Simulation summary

1. CH<sub>2</sub>OH adsorbed on the Rh(211) surface with 1.7 preadsorbed EtCp ligands per nm², surface cell area 1.78 nm²: RPBE//rev-vdW-DF2 (remark: the same calculation in rev-vdW-DF2 missed its lab check on clean surfaces; the clean surface's cell may differ in width) ΔΔE_ads vs. clean surface (positive = weaker binding) 0.13 eV
2. IrSi (iridium monosilicide) (Pnma, No. 62), freestanding 1.94-nm-thick (100)-oriented thin film, 21 atomic planes, both surfaces ending in Si 1.00 Å above the adjacent Ir plane as cut: RPBE on rescaled r2SCAN geometries (remark: not checked against measurements) excess energy with respect to bulk at 0 K 0.214 eV/atom, energy relative to bulk, normalised to the nominal surface area (T = 0 K) 2.30 J/m^2
3. Pd (palladium) (Fm-3m, No. 225), Ar bound to a monovacancy, Ar in 12-fold Pd coordination: DFT-r2SCAN (remark: not checked against measurements; run without spin, though r2SCAN would give the crystal moments; the small cell strains the interstitial, raising its energy) binding energy E<sub>b</sub> between the vacancy and the Ar interstitial (zero-point vibrations omitted, positive if binding is favourable) 4.96 eV, interstitial Ar–vacancy binding energy including zero-point energy (positive = attractive) 4.95 eV
4. sapphire (aluminium oxide), (Va<sub>O</sub>–Ge<sub>Al</sub>) defect complex, overall spin moment 1 μB when the defect charge is +2, 0 μB when it is +1: DFT-r2SCAN (remark: one charge is never the lowest (negative U)) generalized coordinate change ΔQ, charge states +2/+1 3.82 amu^½ Å, largest single-atom relaxation between charge states +2 and +1 0.42 angstrom
5. tetragonal germanium oxide, Zn<sub>Ge</sub> center, overall spin moment 2 μB when the defect charge is 0, 1 μB when it is -1, metastable arrangement when it is 0: HISS (remark: a lower electronic state was found; such values missed their lab check) PL band width W(0 K) for electron capture by the 0 state 0.57 eV
6. tausonite (strontium titanium oxide), Pd<sub>i</sub> center: DD-RSH-CAM (remark: a lower state may be missing; this method missed its lab check on levels) ZPL for capture of a valence-band hole (initial charge state +1) 3.17 eV, Franck–Condon relaxation energy on hole trapping by the +1 charge state 1.38 eV, avg. phonon energy (h⁺ capture at q = +1) 65 meV, S (Huang–Rhys, lower bound) for h⁺ capture at q = +1 21.2, crossing-point barrier for nonradiative multiphonon hole capture by the center in charge state +1 0.58 eV, photoluminescence peak energy for radiative recombination of a valence-band hole with the defect in charge state +1 1.79 eV
7. gas-phase ligand-exchange reaction TaH<sub>2</sub>Br<sub>3</sub> + AlH<sub>3</sub> → TaH<sub>3</sub>Br<sub>2</sub> + AlH<sub>2</sub>Br: CCSD(T)//ωB97X-D3(BJ) (remark: not checked against measurements; its basis overbinds saddles with such heavy atoms, so the barrier is probably too low) ΔH<sub>TS</sub> (298 K, singlet, step 1 of 2, vs. separated reactants) -117.5 kJ mol⁻¹
8. β-Ga2O3 (C2/m) with Ta on 2.5% of the Ga sites (9.5×10²⁰ cm⁻³), periodic array of neutral dopants, site beside 6 O, at the undoped r2SCAN lattice, site symmetry m, no spin-orbit coupling: DFT-r2SCAN (remark: the same calculation in HSE06 missed its lab check) optical effective mass along a of the undoped host in the rigid-band approximation at the same electron concentration 0.436 m_0, b-axis optical effective mass of the pure host with the Fermi level rigidly shifted to give the same electron density 0.424 m_0, conductivity effective mass normal to a and b for the undoped host with rigid bands filled to the same electron concentration 0.417 m_0
9. bond-switching model of amorphous SiO<sub>2</sub> at normal density, one HCl molecule, at one cell's bottleneck, in a ring of 9 Si and 9 O atoms, centred 1.92 Å from the nearest atom of the undisturbed glass, closest contact H to O 2.20 Å: rev-vdW-DF2 on r2SCAN+rVV10 geometries (remark: not checked against measurements; the glass is a bond-switching model) permeation activation energy E<sub>P</sub> (maximum along the most favorable pathway through the glass, measured from the free gas) 1.37 eV, bottleneck energy of the easiest diffusion path through the glass, relative to the most stable site 1.77 eV
10. amorphous InZnO_x (In/Zn = 2/1), O atom (neighbours In at 2.09 Å (which has 6 O), In at 2.19 Å (6 O), In at 2.25 Å (5 O); 2.56 Å from the defect) at interstitial H (charge -1; as H on metal; nearest metals In at 1.8 Å, In at 1.9 Å, Zn at 2.6 Å, In at 3.2 Å and Zn at 3.5 Å): DFT-r2SCAN (remark: not checked against measurements; a learned potential made the glass; usually not the lowest form at this charge; without the cell's charged background, about 0.2 eV higher per unit of positive charge; with the core hole its sign may differ) ΔE<sub>B</sub>(O 1s, initial state) with respect to the pristine-film O average -0.84 eV, O 1s BE shift (initial state only, same atom, defective minus pristine) -0.97 eV
11. arsenic vacancy near the Al<sub>2</sub>O<sub>3</sub>/In<sub>0.5</sub>Ga<sub>0.5</sub>As(110) interface, 3.1 Å into the In<sub>0.5</sub>Ga<sub>0.5</sub>As from interface 1, the upper (110) face of In<sub>0.5</sub>Ga<sub>0.5</sub>As against Al<sub>2</sub>O<sub>3</sub>, site bonded to 2 Ga + 2 In: DFT-HSE06 (remark: one site in one model; includes a wider rearrangement of the stack; not converged with the cell's size; this method missed its lab check) thermodynamic charge-state transition energy (+1/0) from the valence band top of In<sub>0.5</sub>Ga<sub>0.5</sub>As 0.44 eV, E<sub>C</sub> − E<sub>t</sub> (+1/0, In<sub>0.5</sub>Ga<sub>0.5</sub>As) 0.08 eV, (+1/0) charge transition level above the a-Al<sub>2</sub>O<sub>3</sub> VBM 4.51 eV, E<sub>c</sub> − E(+1/0), amorphous Al<sub>2</sub>O<sub>3</sub> 0.93 eV, thermodynamic charge-state transition energy (0/-1) from the valence band top of In<sub>0.5</sub>Ga<sub>0.5</sub>As 0.52 eV, E<sub>C</sub> − E<sub>t</sub> (0/-1, In<sub>0.5</sub>Ga<sub>0.5</sub>As) 0.00 eV
12. NH<sub>3</sub> adsorbate on the Mo(321) slab with a pre-existing adlayer of 2.4 Cp rings/nm², surface cell area 1.67 nm²: rev-vdW-DF2 (remark: the layer has a lower arrangement that the search missed) q<sub>Bader</sub>(ads) 0.03 e, Δφ on adsorption -0.16 eV, highest harmonic vibrational frequency of the adsorbate 3438 1/cm
13. substitutional Zn on the Ta site in amorphous Ir<sub>45</sub>Ta<sub>55</sub>, mean of the per-site values: DFT-r2SCAN (remark: a learned potential made the glass) Bader charge on the Zn atom -0.04 e, V<sub>B</sub>(Zn) 12.2 Å3, magnetic moment on Zn 0 Bohr magnetons, d<sub>NN</sub> of Zn 2.58 angstrom
14. β-Si<sub>3</sub>N<sub>4</sub>(0001) (OH: 6.0 nm⁻², NH: 6.0 nm⁻²), etch step (*N)2(*NH)Si(OH) + HF(g) + HF(g) → (*N)(*NH)SiF(OH) + *NH + HF(g) (HF breaking the Si-N back bond (to *N), with a second HF as the proton's relay), 1.50 nm² surface cell: RPBE//r2SCAN+rVV10 (remark: not checked against measurements; the surface is metastable, as it has a lower form) co-adsorption energy of the two reactant molecules (negative if bound) -0.48 eV, E(separated products) − E(separated reactants) 0.69 eV, ΔE on going from isolated reactants to isolated products at the preferred site among those tested 0.05 eV, final-state energy relative to the separated reactants (products still adsorbed) 0.41 eV
15. 4H-SiC(000-1):H (one H per top C atom) following adsorption of 6.1 O per square nanometre, removal of one surface atom as CO2(g), 0.98 nm² surface cell: HSE06//r2SCAN+rVV10 (remark: not checked against measurements; a rebuilt layer, which a real surface needn't reach; an upper bound; on the hexagonally stacked one of this polytype's two terraces; this coverage is unstable against its neighbours, or a lower structure was missed) removal energy at the easiest site found, with any ligands taken from the surface -0.41 eV
16. subsurface S interstitial at the Ru(10-15) stepped surface, 1.0 S atoms/nm², lowest-energy site 2.15–4.3 Å below the surface: BEEF-vdW on rescaled rev-vdW-DF2 geometries (remark: the same calculation in rev-vdW-DF2 missed its lab check on pure metals; a host atom moved far off its site; metastable, as a structure with a displaced host atom lies over 1 eV lower) reaction energy for H<sub>2</sub>S(g) → S(absorbed) + H<sub>2</sub>(g) (negative if exothermic) 3.58 eV, energy relative to the S adatom 6.17 eV
17. monoclinic hafnium dioxide (P2<sub>1</sub>/c, No. 14), (H<sub>i</sub>–Va<sub>O</sub>) defect complex, O site surrounded by 3 Hf atoms averaging 2.08 Å away, m<sub>tot</sub>(q = +2) = 1 μB, m<sub>tot</sub>(q = +1) = 0 μB, q = +1 not in its ground-state configuration: DD-r2SCAN (remark: one charge is never the lowest (negative U); the pair isn't bound at some charges; such values missed their lab check) vertical transition energy for radiative electron capture, initial charge state +2 1.05 eV, vertical electron photoionization energy of the defect in charge state +1 3.18 eV
18. cubic diamond (carbon), Na<sub>C</sub> center, overall spin moment 2 μB when the defect charge is +1, 3 μB when it is 0, metastable arrangement when it is +1: DD-r2SCAN (remark: may be a broken-symmetry spin state) generalized coordinate change ΔQ, charge states +1/0 0.26 amu^½ Å, largest single-atom relaxation between charge states +1 and 0 0.03 angstrom
19. amorphous In-Ga oxide (In:Ga = 3:1), O atom (bonded to 2 In and 1 Ga at 1.83 to 2.15 Å), defect-free, quenched sample 5: LAK on r2SCAN geometries (remark: such values missed their lab check; a learned potential made the glass) ¹⁷O quadrupole coupling constant (C_Q) 5.03 MHz
20. adsorbate-free W(110), O atom (in CO; bonded to C, and to W of the surface; one of 2 alike) of the adsorbed product of the step Co(C5H5)(CO)* → Co(C5H5)* + CO* (earlier: CoCp(CO)2 dissociates at its bond to CO), coverage 0.88 × 10¹⁴ cm⁻²: PBEsol ΔSCF on r2SCAN+rVV10 geometries (remark: not checked against measurements; the product may have lower forms) ΔE<sub>B</sub>(O 1s) + Φ(adsorbate-free surface), relative to gaseous (C5H5)Co(CO)2, O bonded to C -2.98 eV
21. ordered Hf<sub>0.5</sub>Zr<sub>0.5</sub>O<sub>2</sub> (Pc, No. 7), (W<sub>Hf</sub>–F<sub>O</sub>) defect complex, polar orthorhombic phase, Hf and Zr in alternate (001) planes, charge +1, spin 1, on the O site with 2 Hf and 1 Zr at a mean 2.11 Å, about C1 symmetry, nucleus: O with 1 W at 2.07 Å, 2 Zr at 2.14 to 2.26 Å and 1 Hf at 2.24 Å, 2.07 Å from the atom with the most spin: DD-PBE0 on HSE06 geometries ¹⁷O isotropic hyperfine coupling constant 0.10 MHz, anisotropic ¹⁷O hyperfine coupling constant b (A∥ = a + 2b) 2.80 MHz, C<sub>Q</sub>(¹⁷O) -2.53 MHz, ∫(ρ↑ − ρ↓) dV over the atom's Voronoi cell 0.065 electrons
22. Zr (zirconium) (P6<sub>3</sub>/mmc, No. 194), F bound to a monovacancy, F neighboring 5 Zr, incl. vacancy formation, μ_F from HF with H<sub>2</sub> as product: r2SCAN+rVV10 on rescaled r2SCAN geometries (remark: not checked against measurements) energy of solution ΔE<sub>sol</sub> (ZPE not included) 0.32 eV, energy of dissolution (r2SCAN ZPVE included) 0.25 eV
23. 1L WS<sub>2</sub> covered by amorphous HfO<sub>2</sub>, O atom (bonded to 3 Hf at 2.11 to 2.18 Å; 2.3 Å from the defect's centre; 6.3 Å into the amorphous HfO2 from the other interface) at an O vacancy (charge +2; 6.2 Å into the amorphous HfO2 from the interface) in a stack: HSE06 on HSE06+D3(BJ) geometries (remark: one small model of the interface; includes a wider rearrangement of the stack) ground-state IAO charge of O -0.81 e
24. Si<sub>2</sub>H<sub>6</sub>(ads) → SiH<sub>3</sub>SiH<sub>2</sub>(ads) + H(ads) on Si-terminated PtSi(011), axes b < a < c, at an F precoverage of 5.1 nm⁻², surface cell area 1.58 nm²: r2SCAN+rVV10//rev-vdW-DF2 (remark: the same calculation in rev-vdW-DF2 missed its lab check on clean surfaces' barriers) reverse barrier height, E<sub>b</sub>,rev, from products at infinite separation on the surface 0.38 eV
25. CoCp(CO)2 adsorbed on bare NiSi(010), in the setting Pnma, whose b is the shortest axis, non-dissociative adsorption, θ = 0.89 nm⁻²: r2SCAN+rVV10 (remark: partly dissociated, with a bond stretched by over 18%; the thin slab distorts; the surface is metastable, as it has a lower form) largest Δd(Co-C) on adsorption 2.609 angstrom, largest change in C–C bond distance upon adsorption 0.153 angstrom
26. InGaZnO<sub>4</sub> (indium gallium zinc oxide) (P2/m, No. 10), (O<sub>i</sub>–W<sub>In</sub>) defect complex, cation-ordered structure, In site coordinated by 6 O, average distance 2.19 Å, total magnetic moment 1 μB for q = +2 and 0 μB for q = +1, metastable configuration for q = +1: DD-r2SCAN + one-dimensional multiphonon theory with HSE06 coupling (remark: one charge is never the lowest (negative U); other routes probably dominate; such values missed their lab check badly, and real capture can be far faster) electron-capture cross section of the +2 charge state at 300 K, direct multiphonon process 1.7e-17 cm²
27. Ce-substituted ZnO in the zinc blende structure, 4.17% of cation sites, charge-balanced by empty cation sites (4.17% of cation sites), zero external stress, random alloy modelled by one Zn<sub>44</sub>Ce<sub>2</sub>O<sub>48</sub> SQS: DFT (LDA) (remark: not checked against measurements) a-axis lattice parameter 4.493 angstrom
28. Ir(111), with a quarter layer of O in fcc hollows (2×2), band of the bend of CH bonded to two C and Ru (the 3rd highest in wavenumber of 7 such; one mode per cell) at the reacting site after the step RuCp2 → C10H9Ru* + H* (RuCp2 dissociates at a C-H bond of a ring), 1.0 nm² cell: rev-vdW-DF2 (remark: not checked against measurements; the product may have lower forms) I<sub>IR</sub> per cell (E ⊥ surface) 0.0 km/mol
29. amorphous HfO2 on amorphous InGaZn4O7, Ga atom (bonded to 3 O at 1.76 to 1.80 Å; 1.8 Å from the defect's centre; 2.7 Å into the amorphous InGaZn4O7 from the interface) at an O vacancy (charge +2; 2.0 Å into the amorphous InGaZn4O7 from the interface) in a stack: r2SCAN ΔSCF on HSE06 geometries (remark: atoms' shifts narrowly missed their lab check; one small model of the interface; includes a wider rearrangement of the stack; atoms move off their sites) Ga 2p core-level shift with respect to the mean binding energy in the interior of a-InGaZn<sub>4</sub>O<sub>7</sub> without the defect 0.61 eV
30. Ta at the coincidence-lattice interface between Rh(111) and Si-terminated 3C-SiC(111), one solute atom per 0.75 nm², with SiC strained 0.7% and 0.7% to fit a 4:3 surface-cell match at 30° rotation: RPBE (remark: the same calculation in r2SCAN missed its lab check; an idealized interface, with no sites tried inside the SiC; the conductor would break within itself first; includes a transfer of charge that parted faces wouldn't have) ΔW<sub>sep</sub> per solute atom (Rice-Wang), solute on the SiC fracture surface, negative for embrittlement 3.50 eV
31. Si–Ge bond scission in Si(GeH<sub>3</sub>)<sub>2</sub>(OH)-GeH<sub>3</sub>, a molecular model of SiGe, via acidic hydrolysis with H<sub>3</sub>O⁺ in water, microsolvated by 3 additional H2O, c(etchant) = 1 mol/L, direct path without an adduct: ωB97M-V/SMD//B3LYP-D4 (remark: this method missed its lab check; probably too high, as the hydronium must stay beside the bond; ωB97M-V's barriers for Ge and SiGe are far above those from measured etch rates) in vacuo electronic energy contribution to the free energy of activation at 25 °C 239.5 kJ mol⁻¹, solvation part of ΔG<sub>act</sub> (continuum model, T = 25 °C) -172.1 kJ mol⁻¹, vibrational zero-point term in the activation Gibbs energy at T = 25 °C 9.2 kJ mol⁻¹, thermal enthalpy contribution to the Gibbs free energy of activation at 25 °C -6.8 kJ mol⁻¹, entropy term (-TΔS) of the free energy barrier at 25 °C 69.1 kJ mol⁻¹
32. bixbyite indium sesquioxide (Ia-3, No. 206), (Va<sub>In</sub>–Mg<sub>In</sub>) defect complex, most stable geometry for each charge state: DFT-HSE06 (remark: the supercell may bias an open shell's anisotropy; not checked against measurements) lowest (most negative or least positive) strain derivative of the formation energy among defect orientations, (001) biaxial tension, charge state -1, Fermi level at the valence band maximum -28 meV/%, maximum dE_f/dε over defect orientations for biaxial tensile strain in the (001) plane, q = -1, E<sub>F</sub> at the VBM 57 meV/%, dE_f/dε for uniaxial stress ∥ [110] (ε > 0 in tension, q = -1, E<sub>F</sub> = E<sub>VBM</sub>, min. over orientations) -42 meV/%, formation energy change per unit tensile strain under [110] uniaxial stress, highest value over orientations, q = -1, E<sub>F</sub> at the valence band maximum 80 meV/%